First-principles data

triclinic CrMgGd₂O₆ (space group P-1, #2)
functional: hybrid DFT (HSE06)
theoretical smallest direct gap: 2.58 eV

tetragonal AgCu₄Pd₃ (space group I4/mmm, #139)
functional: DFT (r2SCAN)
stiffness matrix element C11: 267 GPa
stiffness matrix element C12: 67.3 GPa
stiffness matrix element C13: 150 GPa
stiffness matrix element C33: 182 GPa
stiffness matrix element C44: 99.3 GPa
stiffness matrix element C66: 16.9 GPa

orthorhombic Cu₅CaP₂ (space group Immm, #71)
functional: DFT (r2SCAN)
Ca 3d contribution to N(EF) in states per eV per Ca atom: 0.30
Cu 3d contribution to N(EF) in states per eV per Cu atom: 0.12
P 3p contribution to N(EF) in states per eV per P atom: 0.36

Ca2Pt4AuGe3 (space group P-4m2)
functional: DFT (r2SCAN)
density of states at the Fermi energy: 0.51 per eV per atom

PrTeCl (space group P4/nmm)
functional: r²SCAN+rVV10 shifted to the HSE06 gap
no(589 nm): 3.20
index of refraction for c-polarized light (589 nm): 2.90

monoclinic PuNiNa₂O₆ (space group P2₁/c, #14)
functional: r²SCAN+U shifted to the HSE06 gap
n(0): 2.82
electronic dielectric constant: 7.97
refractive index at 589 nm: 3.02
birefringence in the long-wavelength limit: 0.237
optical anisotropy Δn (589 nm): 0.336
direct optical absorption onset E_onset at 1 μm⁻¹: 1.42 eV

tetragonal ZnPd₂Zr₂ (space group P4/mbm, #127)
functional: DFT (r2SCAN)
cell volume per atom: 18 A^3/atom

cubic CuAsF₆ (space group Fm-3m, #225)
functional: DFT (r2SCAN)
total magnetic moment per atom: 0.0 μ_B/atom

Cs2Li2PuO4 (space group C2/m)
functional: r²SCAN+U
absolute local spin moment on Pu including SOC: 3.40 μ_B

tetragonal AgVSb (space group P4/nmm, #129)
functional: DFT (r2SCAN)
total magnetic moment per atom: 0.0 μ_B/atom

rhombohedral ZnNa₄P₂ (space group R-3m, #166)
functional: hybrid DFT (HSE06)
theoretical band-gap energy: 1.6 eV

hexagonal InNi₂Ba (space group P6₃/mmc, #194)
functional: DFT (r2SCAN)
Ba 5d contribution to N(EF) in states per eV per Ba atom: 0.38
Ni 3d contribution to N(EF) in states per eV per Ni atom: 0.73
In 5s contribution to N(EF) in states per eV per In atom: 0.034
In 5p contribution to N(EF) in states per eV per In atom: 0.58

monoclinic KH₂PO₃S (space group Cm, #8)
functional: DFT (r2SCAN)
stiffness matrix element C44: 11.2 GPa
stiffness matrix element C55: 15.8 GPa
stiffness matrix element C66: 23.9 GPa
stiffness matrix element C15: 1.4 GPa
stiffness matrix element C25: -3.3 GPa
stiffness matrix element C35: 3.2 GPa

orthorhombic AlCo₂Pr₂ (space group Immm, #71)
functional: DFT (r2SCAN)
plasma frequency ωp: 3.29 eV
RMS Fermi velocity: 3.94 ×10⁵ m/s
λ × ρ0: 19.7 ×10⁻¹⁶ Ω m²
lowest Drude plasma frequency: 2.62 eV
maximum plasma frequency: 3.83 eV
resistivity–mean free path product along the best axis: 14.4 ×10⁻¹⁶ Ω m²

orthorhombic Pt₃Ir₃Hf₂ (space group Pmmm, #47)
functional: DFT (r2SCAN)
theoretical band-gap energy: 0.0 eV

tetragonal BiRa₂TlO₆ (space group I4/m, #87)
functional: DFT (r2SCAN)
electron effective mass: 0.76 m_0